First-principles data

polar orthorhombic ZrO2 (space group Pca2_1) with 3.12% of the cations replaced by Sc and 1.56% of the anions replaced by F (unstressed, one Zr31ScO63F SQS, uniform polarization inversion, SA-type oxygen displacement across the cation planes, Pbcm structure on the path) was studied in r²SCAN+rVV10, where its average displacement of the anions with respect to the cations equals 0.697 Å and its effective charge per anion over the polarisation reversal path equals -1.99 e.

Within r²SCAN+rVV10, V-doped polar orthorhombic (Pca2_1) Hf0.5Zr0.5O2 with V on 12.5% of the cation sites and compensating vacancies on 3.12% of the cation sites (zero stress, single Zr14Hf13V4O64 SQS cell, homogeneous polarization switching with polar and spacer layers interchanged) is found to have an average displacement of the anions with respect to the cations of 0.443 Å and an effective charge per anion over the polarisation reversal path of -1.94 e.

Sc-doped polar orthorhombic Hf0.5Zr0.5O2 (Pca2₁) with Sc on 6.25% of cation sites and charge-compensating vacancies on 1.56% of O sites ((001) film, +2% biaxial strain, Hf15Zr15Sc2O63 SQS cell, homogeneous polarization switching via Pbcm with O crossing the cation planes) was studied in r²SCAN+rVV10, where its average displacement of the anions with respect to the cations equals 0.729 Å and its effective charge per anion over the polarisation reversal path equals -2.08 e.

Within r²SCAN+rVV10, titanium-doped ZrO2 in the polar Pca2_1 phase, Ti on 6.25% of cation sites ((111) epitaxial film, biaxial strain of +2%, alloy modelled by one Zr30Ti2O64 SQS, spatially uniform switching where the spacer layers turn polar and the polar layers turn into spacers) is found to have an average displacement of the anions with respect to the cations of 0.474 Å and an effective charge per anion over the polarisation reversal path of -1.95 e.

Mg and Ta co-doped wurtzite AlN (16.7% and 8.33% of cation sites, respectively) (Al36Mg8Ta4N48 SQS (one configuration), (0001) film strained biaxially by +3%, homogeneous +P to -P or reverse switching through the layered hexagonal structure) was studied in r²SCAN+rVV10, where its average displacement of the anions with respect to the cations equals 1.009 Å and its effective charge per anion over the polarisation reversal path equals -3.11 e.

Mg and Zr co-doped wurtzite AlN (25% and 25% of cation sites, respectively) (zero stress, single Al24Mg12Zr12N48 SQS, homogeneous polarization switching via the nonpolar h-BN-like phase) was studied in r²SCAN+rVV10, where its average displacement of the anions with respect to the cations equals 0.993 Å and its effective charge per anion over the polarisation reversal path equals -3.00 e.

Within r²SCAN+rVV10, Ga-doped polar orthorhombic Hf0.5Zr0.5O2 (Pca2₁) with Ga on 6.25% of cation sites and charge-compensating vacancies on 1.56% of O sites ((111) film, -1% biaxial strain, Hf15Zr15Ga2O63 SQS cell, homogeneous polarization switching via Pbcm with O crossing the cation planes) is found to have an average displacement of the anions with respect to the cations of 0.735 Å and an effective charge per anion over the polarisation reversal path of -2.02 e.

Within r²SCAN+rVV10, wurtzite Al0.67Sc0.33N with La on 16.7% of the cation sites ((0001) film at -1% biaxial strain, one quasi-random Al24Sc16La8N48 cell, uniform polarization reversal through the layered hexagonal structure) is found to have an average displacement of the anions with respect to the cations of 1.101 Å and an effective charge per anion over the polarisation reversal path of -2.97 e.